With WC, we obtain for the (100) surface plane of indium bismuthide (P4/nmm) (7.3 Å film) (remark: doubtful: it includes the strain energy of another functional's geometry) an E$_{surf}$ of 0.5 J/m2.
With r2SCAN+rVV10, we obtain for the (110) surface of ZrNF (F-43m) (9.1 Å film) (remark: doubtful: it includes the strain energy of another functional's geometry) an E$_{surf}$ of 1.4 J/m2.
With LDA, we obtain for the (001) surface plane of B1 lutetium nitride (4.7 Å film) (remark: doubtful: it includes the strain energy of another functional's geometry) an E$_{surf}$ of 1.4 J/m2.
With PET-OMat-S (machine-learned potential), we obtain for the (110) surface plane of Rh$_{2}$CdSn intermetallic (Fm$\bar{3}$m) (9.0 Å film) an E$_{surf}$ of 0.9 J/m2.
With GGA-PBEsol, we obtain for the (100) surface plane of Al$_{5}$P$_{2}$As$_{3}$ (Imm2) (5.9 Å film) an E$_{surf}$ of 0.9 J/m2.
With GGA-PBEsol, we obtain for the (110) surface plane of yttrium indium nitride (YInN$_{2}$) (P4/mmm) (7.2 Å film) (remark: doubtful: it includes the strain energy of another functional's geometry) an E$_{surf}$ of 1.0 J/m2.
With GGA-PBE, we obtain for the (11$\bar{2}$0) surface plane of Nb$_{3}$VC$_{2}$N$_{2}$ (P$\bar{6}$m2) (3.6 Å film) an E$_{surf}$ of 1.7 J/m2.
Calculations on the (010) surface plane of yttrium tantalum silicide (YTaSi$_{2}$) (Pmc2$_{1}$) (15.9 Å film) with GGA-PBEsol yield an E$_{surf}$ of 1.7 J/m2.